Formula	Space group	Case	Theory	Result
CoLa₈Rh₃	No. 166	Sr substituting for La (Sr_La) (next to 3 Rh), sublattice concentration 1/16	DFT-r2SCAN	substitutional energy 0.51 eV
eta2-AlCu	No. 12	Cd substituting for Al (Cd_Al) (next to 5 Al and 6 Cu), sublattice concentration 1/15	DFT-PBEsol	substitutional energy 0.54 eV
Ti3Rh4Au	R-3m	neutral Rh vacancy (14-fold site), 32-atom cell	DFT-PBEsol	density of states within about 0.4 eV of the Fermi energy 0.670 states/eV per atom
Pd9CuBi2	P4/mmm	Pb substituting for Bi, 1 in 4	DFT-HSE06	substitutional energy 0.08 eV